Calculated properties

crystal  symmetry  system  method  result  measured
ZnLi$_2$Si  F$\bar{4}$3m, cubic  -  GGA-PBE  mass density 3.23 g/cm3; ΔE vs. competing phases 23 meV/atom; E$_{coh}$ per atom 2.49 eV atom⁻¹  -
VAl$_2$O$_4$  Imma, orthorhombic  -  r2SCAN meta-GGA  mass density 4.19 g/cm3; ΔE vs. competing phases 71 meV/atom; E$_{coh}$ per atom 6.27 eV atom⁻¹  -
PdNa$_2$Te  P6$_3$/mmc, hexagonal  -  GGA-PBE  mass density 4.81 g/cm3; E$_{coh}$ per atom 2.63 eV atom⁻¹; N(E$_F$) 0.05 per eV per atom  -
Sn$_2$Co$_2$K  I4/mmm, tetragonal  spin polarisation off  r2SCAN meta-GGA  mass density 5.75 g/cm3; E$_{coh}$ per atom 3.13 eV atom⁻¹; N(E$_F$) 0.90 per eV per atom  -
AgDySb$_2$  P4/nmm, tetragonal  -  GGA-PBE  mass density 8.68 g/cm3; ΔE vs. competing phases -45 meV/atom; N(E$_F$) 0.34 per eV per atom  -
Bi$_2$PbTl  P$\bar{6}$m2, hexagonal  -  r2SCAN meta-GGA  mass density 9.48 g/cm3; ΔE vs. competing phases 147 meV/atom; E$_{coh}$ per atom 2.26 eV atom⁻¹; N(E$_F$) 0.50 per eV per atom  -
Y3O3BrCl2  Cmme  -  r2SCAN+D4  mass density 4.65 g/cm3; ΔE vs. competing phases 19 meV/atom  -
IrFe$_3$  Fm$\bar{3}$m, cubic  -  r2SCAN meta-GGA  mass density 11.74 g/cm3; ΔE vs. competing phases 7 meV/atom; E$_{coh}$ per atom 5.44 eV atom⁻¹; N(E$_F$) 0.28 per eV per atom  -
barium vanadium trisulfide  Cc, monoclinic  -  r2SCAN meta-GGA  mass density 3.98 g/cm3; ΔE vs. competing phases 6 meV/atom; E$_{coh}$ per atom 4.78 eV atom⁻¹  BaVS3 (hexagonal, P63/mmc): density = 4.28 g/cm³ (X-ray diffraction)
Mo$_2$AgO$_6$  P4/mmm, tetragonal  -  r2SCAN meta-GGA  mass density 5.81 g/cm3; ΔE vs. competing phases 80 meV/atom; E$_{coh}$ per atom 5.22 eV atom⁻¹; N(E$_F$) 0.17 per eV per atom  -
PdAgF$_4$  C2/m, monoclinic  -  r2SCAN meta-GGA  mass density 5.44 g/cm3; E$_{coh}$ per atom 3.15 eV atom⁻¹  -
ReW$_2$B$_2$  P4/mbm, tetragonal  spin polarisation off  r2SCAN meta-GGA  mass density 16.98 g/cm3; E$_{coh}$ per atom 7.43 eV atom⁻¹; N(E$_F$) 0.54 per eV per atom  -